Calculated properties

When Au on Si's site in alpha-quartz SiO2 [P3221] (net spin 2 μB at charge +1 and 1 μB at charge 0) is calculated with r²SCAN + one-dimensional multiphonon theory with HSE06 coupling (remark: the carrier changes its orbital on the way; one vibration describes it poorly; from an extrapolated curve; such values missed their lab check badly, and real capture can be far faster), the hole capture cross-section σp at 300 K via direct multiphonon emission, defect charge q = 0 before capture is 9e-15 cm².